Computed values

crystal	symmetry	theory	result
Ti₂Gd₂O₇	Cmc2₁	r2SCAN and HSE06	elastic constant (C11) 293 GPa; elastic constant (C12) 119 GPa; elastic constant (C13) 172 GPa; elastic constant (C22) 227 GPa; elastic constant (C23) 86.2 GPa; elastic constant (C33) 184 GPa
CdMgGe₂As₄	I4̄	r2SCAN+rVV10 and r2SCAN	elastic constant (C11) 93.8 GPa; elastic constant (C12) 48.0 GPa; elastic constant (C13) 50.9 GPa; elastic constant (C33) 79.2 GPa; elastic constant (C44) 41.5 GPa; elastic constant (C66) 37.3 GPa
V₂BaF₁₂	C2	r2SCAN+rVV10 and r2SCAN	elastic constant (C46) -0.4 GPa
CdLiPO₄	Pna2₁	DFT (r2SCAN)	elastic constant (C11) 118 GPa; elastic constant (C12) 46.5 GPa; elastic constant (C13) 71.9 GPa; elastic constant (C22) 116 GPa; elastic constant (C23) 44.4 GPa; elastic constant (C33) 158 GPa